Calculated properties

CuGe3 in Pmma by r2SCAN meta-GGA → formation energy per atom 0.06 eV per atom
V$_2$SiO$_6$ in C2/m, monoclinic by r²SCAN+U → formation energy per atom -2.59 eV per atom
Be$_3$WN$_4$ in Pmc2$_1$, orthorhombic by r2SCAN meta-GGA → formation energy per atom -0.78 eV per atom
LaMnSbTe in P4/nmm, tetragonal by r²SCAN+rVV10 → formation energy per atom -0.96 eV per atom
Ta$_2$Ir$_5$Si in Pbam, orthorhombic by r2SCAN meta-GGA → formation energy per atom -0.64 eV per atom
LiVO$_2$ in C2/m, monoclinic by r²SCAN+U → formation energy per atom -2.48 eV per atom
La$_2$ZnNiS$_6$ in P4/mnc, tetragonal by r²SCAN+rVV10 → formation energy per atom -1.37 eV per atom
FeAlGe2 in Cmce by r2SCAN meta-GGA → formation energy per atom 0.09 eV per atom
Al$_2$GeSb$_2$ in P2$_1$, monoclinic by r²SCAN+rVV10 → formation energy per atom -0.14 eV per atom
BaSn2O5 in Pbam by r2SCAN meta-GGA → formation energy per atom -2.18 eV per atom
CrFe3As3 in C2/m by r²SCAN+rVV10 → formation energy per atom -0.12 eV per atom
Co$_2$GeO$_5$ in P-1, triclinic by r²SCAN+U → formation energy per atom -1.41 eV per atom